With LAK on r²SCAN geometries, we obtain for a Zn atom (bonded to 4 O; 3.19 Å from the defect) (the higher in coupling of 2 such) at an O vacancy holding two H (charge 0; as two H on metals; the missing O was bonded to 2 In and 1 Ga; nearest metals Ga at 1.8 Å, In at 2.1 Å, Zn at 3.0 Å, In at 3.2 Å and Zn at 3.4 Å) in non-crystalline In–Ga–Zn oxide with [In]:[Ga]:[Zn] = 5:1:6 (remark: such values missed their lab check; a learned potential made the glass; includes a lasting rearrangement of the glass) a quadrupole coupling C_Q of ⁶⁷Zn of -17.8 MHz. With a collision-limit estimate on r²SCAN-D4//PBE0-D3(BJ), we obtain for the gas-phase reaction Cu(acac)(CO) → Cu(acac) + CO (acac: acetylacetonato) (remark: not checked against measurements) a log10 of an upper bound on the high-pressure rate constant in s⁻¹ (200 °C) of -4.6, a log10 of an upper bound on the high-pressure rate constant in s⁻¹ (300 °C) of -0.7 and a log10 of an upper bound on the high-pressure rate constant in s⁻¹ (400 °C) of 2.0. Calculations on the reaction HfCl4 → HfCl4* (between the inhibitors) at a full inhibitor layer of trimethoxy(propyl)silane (bound by Si(nPr)(OMe)3 + H* → SiC5H13O2* + CH4O; 2.0 per nm²) on a-TiO2 (4.1 OH/nm²) (surface cell area 1.46 nm²) with r²SCAN+rVV10 (remark: not checked against measurements; one patch of a glass that a learned potential made; the top may be a constrained point on the way into the layer) yield a transition-state energy (relative to the separated reactants) of -0.55 eV and an activation barrier (from the adsorbed state) of 0.96 eV. Calculations on a vacancy of O at the 180° domain wall on (100) in polar orthorhombic (Pca21) Hf0.5Zr0.5O2 (with the tetragonal pattern kept and the polar layers in register, cations ordered in planes that alternate along c, charge 0, defect at (0.25, 0.25, 0.25) of the non-polar parent's cell, 4-fold O site, one defect per 51 Å² of wall) with PBEsol on r²SCAN+rVV10 geometries (remark: not checked against measurements; the fixed cell favours places midway through a step) yield a binding energy to the wall (positive if they attract) of 0.002 eV. Calculations on wurtzite Al0.75Sc0.25N with Y on 4.17% of the cation sites (stress-free, one quasi-random Al34Sc12Y2N48 cell) with r²SCAN+rVV10 yield an effective coordination number of N of 3.7 and a mean bond length of N of 1.938 Å. Calculations on tetragonal (P42/nmc) ZrO2 with Y on 6.25% of the cation sites, compensating vacancies on 1.56% of the O sites and uncompensated vacancies on 1.56% of the O sites (stress-free, one quasi-random Zr30Y2O62 cell) with HSE06 (remark: not checked against measurements) yield a shortest edge of the pseudocubic cell of 5.087 Å, a middle edge of the pseudocubic cell of 5.096 Å and a longest edge of the pseudocubic cell of 5.176 Å. With HSE06//r²SCAN+rVV10, we obtain for the removal of one surface atom as H2O(g) on OH-terminated a-SiO2 with 0.7 HCl/nm² adsorbed (rearranged structure) (1.45 nm² supercell) (remark: not checked against measurements; an upper bound; one patch of a glass that a learned potential made) a removal energy (at the easiest site found, with any ligands taken from the surface) of 0.51 eV. Calculations on an isolated system of two neutral yttrium atoms (energies in the center-of-mass system, collision at zero impact parameter, lowest state found) with scalar-relativistic ωB97M-V (remark: not checked against measurements) yield a distance of closest approach (at 1 eV) of 2.150 Å, a distance of closest approach (at 3 eV) of 1.980 Å, a distance of closest approach (at 10 eV) of 1.743 Å, a distance of closest approach (at 30 eV) of 1.479 Å, a distance of closest approach (at 100 eV) of 1.178 Å and a distance of closest approach (at 300 eV) of 0.910 Å. With PBE0-D3(BJ), we obtain for the gas-phase reaction Ti(NHMe)4 → TiH(NHMe)3 + HN=CH2 (remark: not checked against measurements) a reaction enthalpy at 298 K of 213.5 kJ/mol and a reaction entropy at 298 K and 1 bar of 159 J/(mol K). Calculations on the gas-phase reaction WCl5(AsH3) → WCl5 + AsH3 with a collision-limit estimate on r²SCAN-D4//PBE0-D3(BJ) (remark: not checked against measurements; spin-orbit coupling is treated only roughly; at the collision or kT/h limit) yield a log10 of an upper bound on the high-pressure rate constant in s⁻¹ (400 °C) of 13.1. Calculations on the surface reaction SiH2N(CH3)2_ads → SiHN(CH3)2_ads + H_ads on NiSi(010) terminated by both Ni and Si atoms (axis convention b < a < c) with r²SCAN+rVV10//rev-vdW-DF2 (remark: not checked against measurements) yield a reaction energy (each species adsorbed separately) of -0.53 eV. Calculations on Cl at a substitutional site in diamond (C) (under the most favourable growth conditions for the dopant, Δμ_Cl = -1.2 eV and Δμ_C = 0.12 eV relative to the elemental phases) with r²SCAN with HSE06 band edges (remark: an unsure finite-size correction; not checked against measurements) yield a formation energy with Fermi level at valence band top (charge +3) of 12.33 eV and a formation energy with Fermi level at valence band top (charge +2) of 12.25 eV. Calculations on gaseous TaOI2 (name: diiodooxotantalum) with B2GP-PLYP-D3(BJ)//ωB97X-D3(BJ) (remark: not checked against measurements; a ground state's spin is unsure) yield an adiabatic electron affinity of 1.86 eV. Calculations on the reaction O-H* + MoCl5 → O-MoCl4* + HCl at a full inhibitor layer of bis(dimethylamino)dimethylsilane (bound by SiMe2(NMe2)2 + H* → SiC4H12N* + C2H7N; 2.3 per nm²), less one molecule per cell, on hydroxylated monoclinic ZrO2(-111), with 4.5 bridging OH per nm² (1.33 nm² cell, gas at 10 Pa) with transition-state theory on rev-vdW-DF2//r²SCAN+rVV10 (remark: not checked against measurements; with estimated vibrations) yield a Arrhenius activation energy of the reaction from the adsorbed state (400 °C) of 1.58 eV, a log10 of the rate constant of the reaction from the adsorbed state in s⁻¹ (400 °C) of 1.8, a log10 of the reverse rate constant in s⁻¹ (400 °C) of 4.1 and a log10 of the reaction probability per collision (400 °C) of 0.0. Calculations on a freestanding Hf0.5Zr0.5O2 membrane with (011) faces and 8 cation layers, derived from the polar oIII polymorph (Pca2_1) (c as the polar axis, Hf and Zr alternating plane by plane, 3 O removed from each face of the 37 Å² slab cell with 2 F added for each one) with LDA on r²SCAN+rVV10 geometries (remark: not checked against measurements; includes the effect of the field from its faces' net charge; rough, as the bare film leaves this phase) yield an energy change from the bare film (per O replaced by 2 F, taking up HF and giving off H2O, negative if favorable) of -1.802 eV. Calculations on the etch reaction Ru(s) + 2 HCl(g) + PMe3(g) → RuCl2(PMe3)(g) + H2(g) of elemental Ru in bulk form (P63/mmc) with r²SCAN+rVV10 (remark: another spin state is close in energy) yield an overall reaction energy per atom removed of 0.82 eV. With CCSD(T)//ωB97X-D3(BJ), we obtain for the gas-phase dissociative electron attachment e⁻ + WMe4 → WMe3 + CH3⁻ (remark: not checked against measurements) a thermochemical threshold energy at 0 K of 2.87 eV. With r²SCAN with HSE06 band edges, we obtain for a F-for-N substitution in N2 O1 Si2 (Cmc21) (under the most favourable growth conditions for the dopant, Δμ_F = -4.26 eV and Δμ_N = -2.29 eV relative to the elemental phases) (remark: not checked against measurements) a formation energy with Fermi level at valence band top (charge +2) of -1.55 eV, a formation energy with Fermi level at valence band top (charge +1) of 1.28 eV, a formation energy with Fermi level at valence band top (charge 0) of 3.73 eV, a formation energy with Fermi level at valence band top (charge -1) of 8.27 eV, a formation energy with Fermi level at valence band top (charge -2) of 13.03 eV and a formation energy with Fermi level in mid gap of 3.73 eV. With r²SCAN with semicore states, we obtain for a Ga atom (bonded to 5 O at 1.88 to 2.22 Å) in amorphous indium gallium oxide with an atomic In:Ga ratio of 2:1 (quenched, defect-free, sample ID 1) (remark: such values missed their lab check; a learned potential made the glass) a quadrupole coupling C_Q of ⁷¹Ga of -24.3 MHz. Calculations on SiH(NMe2)3 adsorbed on amorphous Al2O3 with 7.2 OH per nm² (molecular adsorption, coverage 0.90 nm⁻²) with r²SCAN+rVV10 (remark: not checked against measurements; one small patch, and a learned potential made the glass; the surface is metastable, as it has a lower form) yield an adsorption energy (negative if bound) of -1.39 eV. Calculations on atomic H adsorbed on Si-terminated CoSi2(111) precovered with 1.3 Co(Cp) per nm² (supercell area of 1.49 nm²) with rev-vdW-DF2 yield a shortest bond from adsorbate H to surface Co of 1.61 Å and a shortest bond from adsorbate H to surface Si of 1.74 Å. With r²SCAN+SOC, we obtain for Ir1 P1 Sr1 (P213) (at the r2SCAN equilibrium geometry) a product ρλ of resistivity and mean free path (constant mean free path) of 39.9 ×10⁻¹⁶ Ω m². With PBEsol, we obtain for the Al surface vacancy on Al/Zr-terminated L1_2-Al3Zr(100) (without reconstruction, thermodynamically most stable termination) (remark: the same calculation in r2SCAN missed its lab check on pure metals' adatoms) a migration barrier of 2.61 eV and an activation energy of diffusion, formation plus migration (stoichiometric crystal at 300 °C) of 4.29 eV. With rev-vdW-DF2, we obtain for an ordered monolayer of the carboxylic acid C19H38O2 (R-COOH → RCOO* + ½ H2, R = octadecyl) on (110) face of bare molybdenum (molecular coverage 4.77 nm⁻², 1 per periodic cell) (remark: not checked against measurements; a carboxylate has bent over, and binds through its carbon too) a reaction energy per molecule (from the uncoated surface and the gas, negative if favourable) of -3.66 eV and a reaction energy per area (from the uncoated surface and the gas, negative if favourable) of -17.4 eV/nm².